Computed values

Formula  Case  Method  Remark  Result
heterobilayer of HfSSe over ZrS2, stacked AbC AcB, with atomic planes S, Hf, Se from the bottom up in the upper layer  anion positions in capital letters, lowest plane first, strained to remove the lattice mismatch  optB86b-vdW  not checked against measurements  potential step ΔV (upper minus lower vacuum) 54.6 mV; interlayer C-mode frequency (rigid-layer approximation) 14.7 cm^-1; rigid-layer LBM frequency 34.5 cm^-1
Al replacing Si near the interface of Si3N4 on the polar Al0.25Ga0.75N surfaces  0.8 Å into the amorphous Si3N4 from interface 2, the N face, (000-1), of Al0.25Ga0.75N against Si3N4, at a site bonded to 4 N  TASK  one site in one model; shallow levels aren't counted  stable charge state q at E_F = E_V (Al0.25Ga0.75N) 0.00 e; charge state with the lowest formation energy for E_F at the CBM of Al0.25Ga0.75N -1 e